Calculated properties

| formula | symmetry | system | functional | remark | result | lab value |
|---|---|---|---|---|---|---|
| cubic BaSrMgTeO6 | F-43m | - | r2SCAN | - | formation energy -2.54 eV/atom | - |
| tetragonal BaPt2As2 | I4/mmm | - | r2SCAN | - | formation energy -0.86 eV/atom | - |
| tetragonal AgAlSnS4 | I-4 | - | r2SCAN | - | volume 24.2 Å³/atom | - |
| Fe3O4 | Cmcm | u: 6.2, double counting: following, bands: pbesol, kelvin: 600 | PBEsol+DMFT at 600 K with U = 6.2 eV, paramagnetic | probably too wide | paramagnet's gap by DMFT 3.18 eV | - |
| double perovskite Sr2NiMoO6 | I4/m | (001) surface plane | r2SCAN+U | - | surface energy 1.25 J/m2 | - |
| NaNb6Se8 | I-42m | - | r2SCAN | - | formation energy -0.59 eV/atom | - |
| Mn6Co6Ga3Ge | R-3m | - | r2SCAN | the magnetic order is undecided | largest atomic moment 3.35 μB; magnetisation 0.72 T; size of the spin polarisation at Fermi level 40 %; lead of parallel spins over the best other order -86.1 meV per magnetic atom | - |
| monoclinic Al7BN8 | Cm | - | diffusion Monte Carlo on cohesion (with LDA's fixed nodes, against r2SCAN) | - | correction by diffusion Monte Carlo to the cohesive energy 0.01 eV per atom | - |
| Mg3Al | P63/mmc | (0001) surface | r2SCAN | - | work function 3.68 eV | - |
| α2-Ti3Al | - | (10-10) surface plane | r2SCAN | - | surface energy 2.21 J/m2 | - |
| hexagonal Ca3Si4 | P63/m | (12-31) surface plane | r2SCAN | may be polar | surface energy 1.02 J/m2 | - |
| cubic Sr3BiN | Pm-3m | (110) surface plane | r2SCAN | may be polar | surface energy 1.27 J/m2 | - |
| monoclinic C2H6TeI2 | C2/c | - | diffusion Monte Carlo on cohesion (with LDA's fixed nodes) | - | cohesive energy by diffusion Monte Carlo 3.27 eV per atom | - |
| hexagonal BN | P63/mmc | - | r2SCAN | - | shear modulus 92 GPa; Young's modulus 224 GPa | Young's modulus 33.73 GPa (α, ceramic, 298 K, hot-pressed, perpendicular to pressing direction); BN (cubic (c-BN), F-43m): shear modulus 405 GPa |
| monoclinic Cu4ZrSe4 | P2/m | - | r2SCAN | the crystal is unstable | energy to give off solid Se -0.02 eV per Se atom | - |
| tetragonal Ra3In2O5F2 | I4/mmm | - | HSE06 | - | calculated band gap 2.85 eV | - |